Within DFT (LDA), ZnSnO3 (zinc tin trioxide) (#12) (+0.75% shear strain between [100] and [010]) (remark: doubtful) is found to have a hole mass (harmonic mean over directions) of 2.789 m_e.